CsIn3 (#22), neutral cesium vacancy (16-fold site), In-rich limit, 24-atom supercell / r2SCAN+SOC (remark: doubtful: it includes the strain energy of another functional's geometry) / formation energy: 0.15 eV
In7GaSe6S2 (#6), neutral indium vacancy (site 4 of 7), vs. pure elements, 32 atoms/cell / DFT (r2SCAN) (remark: doubtful: it includes the strain energy of another functional's geometry) / formation energy: 2.62 eV
Zr4GaSnN2 (P-6m2), neutral Ga-on-Zr antisite (site 1 of 2), 32-atom cell, from the pure elements / DFT-PBEsol (remark: doubtful) / formation energy: 3.65 eV
ScRh2Si (#139), neutral scandium vacancy, vs. pure elements, 32 atoms/cell / r2SCAN+SOC (remark: doubtful: it includes the strain energy of another functional's geometry) / formation energy: 2.79 eV
Ni3Cu2Al (#147), neutral aluminum vacancy, vs. pure elements, 36 atoms/cell / DFT-PBEsol / formation energy: 3.73 eV
Hf3Sn2Se5Te5 (#1), neutral hafnium vacancy (site 3 of 3), vs. pure elements, 30 atoms/cell / vdW-DF3-opt2 (remark: doubtful: it includes the strain energy of another functional's geometry) / formation energy: 4.27 eV
Mg2Pt6B (#123), neutral magnesium vacancy, vs. pure elements, 36 atoms/cell / hybrid DFT (HSE06) (remark: doubtful: it includes the strain energy of another functional's geometry) / formation energy: 4.09 eV
SnGeTe3 (P-31m), neutral Te-on-Sn antisite, 30-atom cell, from the pure elements / optB86b-vdW (remark: doubtful: it includes the strain energy of another functional's geometry) / formation energy: 0.88 eV
YPt2Cu2 (#139), neutral antisite platinum on the copper sublattice, vs. pure elements, 25 atoms/cell / PET-OMAD-S (machine-learned potential) / formation energy: -0.20 eV
Mg4Rh2Ag3 (P-3m1), neutral Ag-on-Rh antisite, 36-atom cell, from the pure elements / DFT (r2SCAN) / formation energy: 0.63 eV
Au2Cu2SnSb (#107), neutral gold vacancy (next to 1 Au, 4 Cu, 4 Sb and 1 Sn), vs. pure elements, 30 atoms/cell / hybrid DFT (HSE06) (remark: doubtful: it includes the strain energy of another functional's geometry) / formation energy: 0.64 eV
NbPdGe (#189), neutral antisite niobium on the palladium sublattice, vs. pure elements, 27 atoms/cell / AM05 (remark: doubtful: it includes the strain energy of another functional's geometry) / formation energy: 0.00 eV